Relaxed structures from a DFT study of a regular O atom (as a self-trapping site) near the interface of amorphous Al2O3 on amorphous InGaZn4O7

They can include metastable forms and reference structures, such as a clean host or a free molecule. Learned potentials proposed many of the starting structures, and made any amorphous part.

A periodic cell (Al104Ga22In22O310Zn88, charge +1, net moment 1 μB), relaxed in HSE06:
546
Lattice="11 11 0 -11 11 0 0 0 25.5228" pbc="T T T"
Zn 3.578 4.379 0.038
O 2.178 11.306 0.005
Al -7.375 12.345 0.036
Al 3.62 12.334 0.049
Zn 3.574 15.388 0.033
Zn 0.564 1.342 0.177
O -2.428 7.766 0.174
Zn 0.561 12.339 0.176
O -5.473 14.891 0.167
O 5.516 14.866 0.168
O -2.433 18.762 0.16
Al -0.302 4.592 0.334
Zn 2.272 6.941 0.32
Al -0.305 15.587 0.326
Zn 2.258 17.968 0.348
Zn -0.469 7.909 0.424
Zn -5.902 8.639 0.365
Zn 5.098 8.633 0.356
Zn -0.472 18.906 0.4
Ga -4.347 11.503 0.496
Ga 6.65 11.501 0.487
O -3.989 9.734 0.569
O 7.009 9.732 0.562
In -3.415 5.834 0.66
In -3.419 16.831 0.651
O -7.792 8.838 0.766
O 3.207 8.822 0.767
O 3.007 5.607 1.427
O -4.979 7.205 1.419
O 6.025 7.208 1.421
Zn -2.372 13.304 1.412
Zn 8.629 13.297 1.407
O 3.008 16.611 1.423
O 3.975 12.824 1.715
O -7.032 12.871 1.692
O -0.556 1.561 1.825
O -0.555 12.557 1.829
O -3.22 3.975 2.063
O -0.122 4.487 2.122
O 0.865 7.603 2.11
In -3.243 8.457 2.106
In 7.767 8.463 2.09
O -4.121 12.371 2.102
O 6.874 12.357 2.099
O -3.218 14.995 2.062
O -0.121 15.481 2.11
O 0.878 18.606 2.083
In -5.268 14.207 2.261
In 5.73 14.192 2.261
Zn 4.474 6.52 2.365
Zn 4.474 17.521 2.373
Zn 1.374 5.714 2.572
O -2.344 6.589 2.556
Zn -8.624 8.901 2.6
Zn 2.365 8.883 2.594
Zn 1.37 16.708 2.559
O -2.314 17.608 2.552
Zn -0.277 10.902 2.795
Zn 10.734 10.903 2.788
O -1.454 20.37 2.945
O -1.452 9.362 2.953
O -9.305 10.688 3.046
Ga -7.932 11.969 3.046
O 1.692 10.667 3.069
Ga 3.058 11.948 3.064
Zn 0.344 2.8 3.152
Zn 0.336 13.803 3.155
O 4.891 4.891 3.32
O 4.882 15.866 3.307
Zn -0.505 18.69 3.514
In -2.051 4.825 3.633
Zn -0.502 7.699 3.553
O -7.192 7.914 3.616
O 3.806 7.909 3.624
O -4.034 9.588 3.632
O 6.968 9.573 3.631
In -2.059 15.845 3.638
O 2.188 2.456 3.794
O -6.586 11.026 3.845
Zn -4.68 11.647 3.849
Zn 6.329 11.639 3.844
O 2.184 13.438 3.808
O 4.409 10.995 3.892
Zn -5.706 8.948 4.437
Zn 5.305 8.921 4.395
O 5.545 13.519 4.373
O -5.447 13.553 4.362
O 1.959 16.468 4.44
O 1.982 5.484 4.454
In 3.451 3.867 4.624
Ga -2.355 10.011 4.59
Ga 8.666 10.007 4.586
In 3.434 14.873 4.626
O -0.78 3.395 4.696
O -0.793 14.414 4.684
Zn -5.237 5.719 4.832
O -0.718 11.164 4.787
O 10.288 11.161 4.781
O 0.931 19.385 4.847
Zn 5.739 5.751 4.862
O 0.945 8.375 4.902
O -1.03 6.302 5.024
O -1.033 17.32 5.032
Zn 2.632 7.336 5.1
Zn 2.617 18.321 5.071
Zn -9.959 10.332 5.173
Zn 1.028 10.329 5.181
O -3.413 5.01 5.282
O 7.689 11.422 5.339
O -3.431 16.071 5.276
O -3.322 11.423 5.362
O -4.646 7.365 5.563
O 6.312 7.403 5.634
In 0.405 4.843 5.734
Zn -6.73 11.481 5.729
Zn 4.252 11.524 5.735
In 0.387 15.842 5.737
O -2.071 8.623 5.764
O -2.084 19.635 5.793
Zn -1.551 1.569 5.918
Ga -2.871 6.859 5.904
Zn -1.589 12.544 5.937
Ga -2.887 17.878 5.926
O 4.638 4.646 6.09
O 4.644 15.634 6.078
O -5.91 9.746 6.197
O 5.123 9.758 6.167
O -8.583 11.233 6.206
O 2.415 11.227 6.227
In -4.556 14.23 6.179
In 6.456 14.228 6.178
In -0.271 7.943 6.612
In -0.246 18.947 6.572
O 1.812 3.595 6.677
O 1.8 14.591 6.677
O 3.25 18.727 6.846
O 3.322 7.803 6.88
Zn -4.367 10.806 6.916
Zn 6.687 10.863 6.908
Zn 1.526 1.671 7.029
O 5.372 12.429 7.034
O -5.622 12.47 7.031
Zn 1.503 12.671 7.035
O 8.168 13.416 7.148
O -2.818 13.482 7.138
Zn -5.665 8.138 7.235
Zn 5.348 8.221 7.299
O 0.601 6.184 7.413
Zn -8.224 9.59 7.445
O 0.55 17.172 7.421
O 0.713 9.481 7.513
Zn 2.69 9.621 7.52
O 0.748 20.468 7.482
O -0.295 1.487 7.59
O -0.311 12.479 7.602
O -2.238 6.917 7.724
O -2.303 17.905 7.745
Zn 4.681 5.117 7.975
Zn 4.681 16.129 7.961
Zn 2.355 6.799 8.236
O 6.248 15.043 8.18
O -4.737 15.073 8.193
Zn 2.321 17.796 8.235
O 6.666 9.531 8.356
Zn -1.295 2.861 8.55
Ga 1.971 3.843 8.532
O -5.391 6.756 8.537
O 5.569 6.785 8.528
O -4.237 9.641 8.45
Ga 1.973 14.841 8.532
Zn -6.767 12.187 8.585
Zn 4.231 12.196 8.603
Zn -1.3 13.871 8.556
Zn 0.043 21.834 8.628
Zn 0.013 10.853 8.67
Zn -3.695 5.633 8.846
Zn -4.011 13.38 8.803
Zn 6.998 13.398 8.824
Zn -3.68 16.633 8.843
O -7.168 10.306 8.928
O 3.848 10.298 8.938
O -8.449 13.126 8.899
O 2.553 13.12 8.895
Zn -0.749 5.729 8.954
Zn -0.746 16.727 8.961
O 3.119 5.133 9.114
In -2.668 8.516 9.146
O 3.118 16.13 9.109
In 8.323 8.504 9.156
O -2.215 4.469 9.337
O 0.393 4.029 9.416
O 0.4 15.02 9.427
O -2.204 15.473 9.355
O 9.466 10.149 9.63
O -1.507 10.135 9.712
O 2.344 7.762 9.847
O -5.317 12.415 9.933
O 5.696 12.397 9.94
O 2.342 18.741 9.857
Zn -5.302 10.242 10.095
Zn 5.65 10.24 10.11
O -2.448 13.048 10.078
O 8.558 13.05 10.081
O -0.555 7.133 10.268
O -9.849 10.963 10.254
O 1.171 10.971 10.264
O -0.57 18.143 10.268
O -3.461 7.092 10.414
Zn -5.471 7.277 10.402
Zn 5.51 7.266 10.416
O -3.485 18.079 10.409
In -8.159 9.609 10.691
In 2.829 9.614 10.722
Ga -2.447 11.383 10.837
Ga 8.557 11.372 10.8
In -8.863 12.685 10.981
In 2.139 12.697 10.99
Ga -2.577 3.685 11.117
Ga 1.084 7.265 11.061
Ga -2.581 14.678 11.12
Ga 1.076 18.267 11.066
O -6.243 8.841 11.239
Zn 3.465 16.111 11.237
Zn 3.461 5.094 11.259
O 4.745 8.836 11.252
O 7.198 10.304 11.283
Zn 0.402 4.402 11.388
Zn -0.232 9.972 11.415
O -3.835 10.395 11.38
Ga -5.602 13.472 11.4
Ga 5.4 13.476 11.4
O -4.401 14.896 11.359
O 6.603 14.895 11.352
Zn 0.401 15.403 11.395
Zn -0.225 20.975 11.4
O -7.307 14.175 11.485
O 3.7 14.182 11.476
Zn -2.02 6.961 11.74
Zn -2.03 17.948 11.739
O -1.404 4.939 11.846
O -7.529 11.309 11.819
O 3.492 11.32 11.815
O -6.056 6.143 11.947
O -1.406 15.936 11.853
O 1.702 5.774 12.044
O 4.94 6.139 11.953
O 1.191 8.813 12.045
O 1.7 16.776 12.047
O 1.189 19.817 12.042
O 0.71 2.651 12.142
O -1.211 11.441 12.174
O 9.759 11.417 12.163
O 0.726 13.662 12.162
O -1.596 19.658 12.631
O -1.594 8.663 12.65
Zn -4.534 5.301 12.785
Zn -4.535 16.29 12.792
O -2.542 2.639 12.889
O -2.547 13.637 12.894
Zn 4.729 7.843 13
Zn -6.269 7.855 12.984
Zn -3.26 9.587 13.035
Zn 7.741 9.585 13.014
Ga -0.819 1.967 13.116
O -5.381 12.634 13.137
O 5.638 12.622 13.124
Ga -0.815 12.984 13.137
Al -6.894 11.533 13.42
Al 4.12 11.538 13.421
O -3.002 6.24 13.615
O -3.005 17.244 13.612
Zn 0.017 8.583 13.705
Zn 0.016 19.581 13.694
Zn -1.336 5.281 13.804
Zn -1.339 16.286 13.809
O 3.002 7.539 13.888
O 3.005 18.539 13.883
Al 2.002 6.076 14.046
Al 2.004 17.077 14.037
O -4.658 8.332 14.108
O 6.343 8.336 14.098
Ga -3.891 13.416 14.123
Ga 7.115 13.421 14.119
Zn -6.696 14.247 14.104
Zn 4.31 14.262 14.102
Zn 1.552 2.696 14.154
O 2.725 4.434 14.229
O 0.219 6.673 14.233
Zn 1.566 13.696 14.158
O 2.727 15.437 14.23
O 0.218 17.674 14.232
O -6.777 9.989 14.345
O 4.225 9.991 14.341
O -7.829 12.663 14.279
O 3.191 12.672 14.277
O -4.819 15.064 14.347
O 6.182 15.064 14.341
O 0.189 1.234 14.404
O -0.457 3.733 14.397
O 0.199 12.248 14.423
O -0.469 14.733 14.4
O -3.791 10.645 14.618
O 7.215 10.645 14.598
O 1.238 9.634 14.847
O 1.235 20.626 14.844
Al -3.434 7.318 14.979
Al -8.147 8.921 14.953
Al 2.853 8.925 14.955
Al -3.438 18.32 14.978
Al -5.212 9.767 15.261
Al 5.792 9.77 15.253
Al -10.634 11.002 15.559
Al 0.366 11.007 15.568
O -1.959 7.83 15.844
O -3.203 12.89 15.774
O 7.797 12.887 15.767
O -1.962 18.829 15.842
O 4.335 5.688 16.013
O 1.811 6.006 15.987
O -1.288 10.425 15.967
O 9.712 10.422 15.96
Al -2.877 11.182 15.992
Al 8.124 11.179 15.981
O 4.342 16.692 16.015
O 1.815 17.008 15.983
Al -0.24 3.782 16.116
Al 0.179 6.714 16.058
Al -0.238 14.781 16.116
Al -5.11 15.778 16.064
Al 5.892 15.777 16.065
Al 0.185 17.715 16.057
Al 2.953 4.441 16.15
O -4.191 6.375 16.233
O -6.414 14.242 16.168
O 4.591 14.247 16.169
Al 2.955 15.448 16.15
O -4.207 17.382 16.224
O 1.492 3.259 16.262
O 1.494 14.262 16.261
O -0.904 5.423 16.587
O -7.823 8.41 16.596
O 3.178 8.412 16.596
O -5.672 11.163 16.563
O 5.335 11.166 16.553
O -0.897 16.424 16.588
O -4.639 8.899 16.703
O 6.369 8.904 16.695
O -3.607 4.156 16.979
Al -1.272 8.966 16.973
O -3.605 15.164 16.98
Al -1.273 19.965 16.97
O 0.327 8.19 17.071
O -10.093 11.547 17.055
O 0.905 11.549 17.066
Al -6.16 12.782 17.123
Al 4.842 12.784 17.119
O 0.327 19.189 17.072
O -1.154 2.881 17.247
O -1.154 13.888 17.251
Al 3.509 6.49 17.413
Al 3.513 17.495 17.414
Al 1.618 2.003 17.534
Al -2.455 5.363 17.545
Al 1.62 13.006 17.535
Al -3.039 13.542 17.528
Al 7.963 13.536 17.526
Al -2.443 16.359 17.551
O -3.266 11.008 17.734
O 7.737 11.012 17.726
Al -4.58 7.456 17.798
Al 6.418 7.455 17.789
Al 1.917 8.647 17.836
Al 1.917 19.648 17.837
O 3.061 4.73 17.933
O -7.716 12.534 17.947
O 3.286 12.533 17.942
O 3.062 15.734 17.933
Al -4.92 10.242 17.981
Al 6.083 10.244 17.973
O -4.832 13.343 18.211
O 6.169 13.338 18.211
O -5.977 6.558 18.441
O 5.022 6.558 18.436
O -3.22 6.597 18.567
O 2.417 7.193 18.629
O -3.219 17.596 18.559
O 2.419 18.195 18.631
O -1.518 9.432 18.672
O -1.517 20.434 18.668
O -8.789 10.036 18.839
O 2.211 10.034 18.838
O 1.091 2.943 18.926
O 1.094 13.946 18.926
Al -0.804 3.075 19.104
O -1.832 4.576 19.099
O -5.015 8.819 19.081
O 5.983 8.819 19.072
O -2.209 12.899 19.087
O 8.79 12.899 19.088
Al -0.802 14.074 19.106
O -1.83 15.577 19.105
Al -2.061 11.139 19.24
Al 8.941 11.14 19.237
Al -7.674 11.336 19.249
Al 3.325 11.335 19.246
O -5.914 11.131 19.323
O 5.086 11.128 19.317
Al 2.507 4.184 19.486
Al 2.51 15.187 19.485
Al -5.261 14.103 19.723
Al 5.74 14.102 19.722
O -4.547 4.694 20.058
O 1.14 5.29 20.077
Al -5.806 5.934 20.084
Al 5.19 5.935 20.079
O 0.729 8.409 20.149
Al -0.997 8.507 20.066
O -7.057 14.114 20.108
O 3.944 14.113 20.104
O -4.549 15.697 20.057
O 1.143 16.291 20.08
Al -0.995 19.509 20.063
Al -2.818 5.626 20.153
Al -2.821 16.63 20.151
O 0.731 19.41 20.15
Al 2.03 6.955 20.336
O -0.327 11.25 20.264
O 10.674 11.252 20.261
Al 2.033 17.957 20.338
Al -9.821 10.146 20.422
Al 1.179 10.143 20.42
O -1.672 7.001 20.467
O -1.676 18.006 20.462
O 3.572 5.581 20.64
Al -5.95 8.643 20.574
Al 5.046 8.645 20.565
O -3.243 10.812 20.559
O 7.756 10.809 20.555
O 3.576 16.579 20.643
Al 6.104 11.346 20.848
O -8.553 11.421 20.787
O 2.447 11.418 20.785
O -0.466 3.027 20.944
Al -4.896 11.347 20.855
O -0.463 14.023 20.944
O -7.679 8.332 20.979
O 3.318 8.335 20.974
O -5.097 13.069 21.145
O 5.901 13.066 21.143
O -5.139 7.157 21.195
O 5.858 7.16 21.187
Al 0.573 4.356 21.426
Al 0.577 15.352 21.426
O -1.482 9.188 21.647
O -1.476 20.191 21.645
Al -0.251 1.425 21.666
O -5.696 9.989 21.66
O 5.301 9.991 21.654
Al -0.25 12.422 21.669
Al -6.74 13.634 21.847
Al 4.255 13.633 21.844
O 2.191 3.763 22.05
O -2.623 5.547 22.025
O 2.195 14.753 22.049
O -2.623 16.551 22.022
O 1.84 6.638 22.138
O 1.844 17.636 22.141
Al -1.972 7.296 22.189
Al -2.59 10.492 22.226
Al 8.409 10.491 22.222
Al -1.969 18.298 22.186
O -10.049 10.08 22.355
O 0.95 10.074 22.356
Al 3.287 5.336 22.507
O -1.759 12.13 22.526
O 9.239 12.129 22.521
Al 3.29 16.332 22.508
Al -8.647 11.321 22.576
Al 2.352 11.317 22.573
Al -8.013 8.065 22.746
Al 2.983 8.068 22.74
O -7.039 12.15 22.77
O 3.958 12.15 22.77
O -6.283 15.08 22.822
O 4.717 15.074 22.825
O 1.07 1.618 22.934
O 1.072 12.612 22.936
O -0.209 4.815 22.964
O -3.362 7.923 23.02
O 7.636 7.934 23.003
O -4.157 11.326 22.998
O 6.843 11.324 22.997
O -0.209 15.816 22.959
Al -5.02 7.212 23.087
Al 5.979 7.218 23.076
O -6.782 6.822 23.166
O 4.216 6.828 23.161
Al -2.041 4.587 23.343
O -0.561 7.492 23.269
Al -2.038 15.587 23.336
O -0.559 18.494 23.268
Al -0.382 9.308 23.364
Al -5.926 10.569 23.381
Al 5.071 10.572 23.376
O -3.437 14.383 23.401
O 7.563 14.38 23.406
Al -0.381 20.311 23.358
O -7.739 9.848 23.481
O 3.259 9.85 23.482
Al -3.095 12.662 23.547
Al 7.906 12.66 23.543
Al 0.819 6.358 23.645
Al 0.824 17.356 23.645
Al 1.649 3.268 23.769
Al 1.652 14.26 23.772
O -2.032 9.947 23.89
O 8.968 9.948 23.887
Al -4.951 15.219 23.999
Al 6.046 15.21 24.007
O 2.288 5.096 24.092
O -5.239 8.869 24.085
O 5.76 8.869 24.079
O 2.286 16.084 24.087
O -4.463 5.871 24.224
O 1.94 7.872 24.207
O -4.461 16.882 24.212
O 1.943 18.869 24.212
Al 7.702 8.892 24.539
Al -3.294 8.891 24.55
O -7.986 13.731 24.763
O 3.004 13.724 24.787
Al -8.875 9.572 24.995
Al 2.123 9.566 24.997
O 0.398 3.17 25.097
O -1.916 4.748 25.125
O 0.302 9.537 25.075
O -5.946 11.413 25.081
O 5.05 11.409 25.078
O 0.387 14.162 25.087
O -1.918 15.749 25.119
O 0.304 20.541 25.069
O -2.976 12.479 25.271
O 8.024 12.474 25.268
O 0.357 6.158 25.42
O 0.355 17.152 25.414
O -8.819 11.316 25.511
